First-principles data

Pb3CdTe4 (Amm2) was studied in DFT-HSE06, where its theoretical band gap equals 0.75 eV.